## CCHO adsorbed on the Ir(111) surface
optB88-vdW//rev-vdW-DF2 results
remark: the same calculation in rev-vdW-DF2 missed its lab check
formation energy relative to CH4(g), H2O(g) and H2(g): 2.60 eV